La2AgPtO6 [C2/m]
functional: r²SCAN
magnitude of the spin contribution to the silver magnetic moment in the presence of SOC: 0.34 μB

YSc2Hf [C2/m, No. 12]
functional: r²SCAN
magnitude of the spin contribution to the yttrium magnetic moment in the presence of SOC: 0.17 μB

MoMn2Pt9 [P4/mmm]
functional: r²SCAN
magnitude of the spin contribution to the molybdenum magnetic moment in the presence of SOC: 0.67 μB
magnitude of the spin contribution to the manganese magnetic moment in the presence of SOC: 4.14 μB
net μ_spin (SOC): 10.70 μB per formula unit

CsPb2PuBr8 [P2/m, No. 10]
functional: r2SCAN+rVV10
magnitude of the spin contribution to the plutonium magnetic moment in the presence of SOC: 4.62 μB
net μ_spin (SOC): 4.85 μB per formula unit

LiTlPuCl6 [P-31c, No. 163]
functional: r2SCAN+U
magnitude of the spin contribution to the plutonium magnetic moment in the presence of SOC: 3.69 μB
net μ_spin (SOC): 3.86 μB per formula unit

OsF7 [P-1, No. 2]
functional: r2SCAN+rVV10
magnitude of the spin contribution to the osmium magnetic moment in the presence of SOC: 0.39 μB

Ta4Cr2Al3C3 [C2/c, No. 15]
functional: r²SCAN
magnitude of the spin contribution to the chromium magnetic moment in the presence of SOC: 1.93 μB

RbCePo2 [P6_3/mmc, No. 194]
functional: r2SCAN+rVV10
magnitude of the spin contribution to the cerium magnetic moment in the presence of SOC: 1.06 μB